formula	symmetry	method	result
TlUOsO6	Imma	DFT (r2SCAN)	effective mass of holes in the a direction 0.49 mₑ; hole effective mass along the c axis 2.1 mₑ; effective mass of holes in the b direction 3.9 mₑ
Cs2HgSBr6	I4/mmm	r²SCAN+rVV10	hole effective mass in the ab plane 2.3 mₑ; hole effective mass along the c axis 0.59 mₑ
C26H32N2O13	C2	r²SCAN+rVV10	effective mass of holes in the b direction 5.2 mₑ
AgMn(SeO4)2	C2/m	DFT (r2SCAN)	effective hole mass 2° away from the [10−1] direction 0.99 mₑ; effective mass of holes in the b direction 7.8 mₑ; effective hole mass 4° away from the [101] direction 43 mₑ
YbMgCdP2	P3m1	DFT (r2SCAN)	hole effective mass in the ab plane 3.2 mₑ; hole effective mass along the c axis 5.9 mₑ
LiAuS	Fddd	DFT (r2SCAN)	effective mass of holes in the b direction 0.33 mₑ; effective mass of holes in the a direction 1.8 mₑ; hole effective mass along the c axis 3.6 mₑ
Ba2ScAlO5	Cm	DFT (r2SCAN)	effective mass of holes in the b direction 1.1 mₑ
AcAmZr2O7	Imma	DFT (r2SCAN)	effective mass of holes in the b direction 2.2 mₑ; effective mass of holes in the a direction 45 mₑ
TmScGe2O7	C2	DFT (r2SCAN)	effective hole mass 6° away from the [10−1] direction 1.4 mₑ; effective hole mass 12° away from the [101] direction 6.6 mₑ; effective mass of holes in the b direction 7.5 mₑ
ordered Ga0.5Al0.5CrO3	R3	r²SCAN+U	hole effective mass in the ab plane 5.9 mₑ; hole effective mass along the c axis 2.2 mₑ
RuIrF6	P312	DFT (r2SCAN)	hole effective mass in the ab plane 6.5 mₑ; hole effective mass along the c axis 7.7 mₑ
Na2TlVBr6	P1	r²SCAN+U+rVV10	effective hole mass 20° away from the [10−1] direction 2.2 mₑ; hole effective mass m_h* at 16° from the b* axis 4.2 mₑ; effective hole mass 21° away from the [101] direction 8.4 mₑ